We ran DFT (r2SCAN) on Bi7FeAl8(BO3)16 (space group C2) and found that its shear modulus μ is 19 GPa and its E-modulus is 48 GPa.